Simulation summary

* Hg2Zn2TeSe3 in C2: derived from AMSET without the carriers' screening of phonons (r2SCAN's bands fitted to HSE06's, with spin-orbit coupling), and from the phonons' Boltzmann equation (r2SCAN+rVV10) peak figure of merit with holes at 600 K for the lattice scaled from 300 K 0.778